{"compound": "tetragonal Pt2Si(100) slab", "system": "9.8 Å film", "method": "DFT-r2SCAN", "remark": "doubtful: it includes the strain energy of another functional's geometry", "surface energy [J/m²]": 1.63}
{"compound": "L12 LaSn3(111) slab", "space_group": "Pm-3m", "system": "5.6 Å film", "method": "SevenNet-l3i5 (machine-learned potential)", "surface energy [J/m²]": 0.35}